First-principles data

potassium gadolinium copper sulfide (KGd2CuS4) (space group #63), T = 600 K; DFT (r2SCAN); cubic force at classical thermal amplitudes (% of harmonic) 29; four-phonon percentage of the total scattering rate of heat-carrying phonons 21; Wigner coherence term as a percentage of total κL 14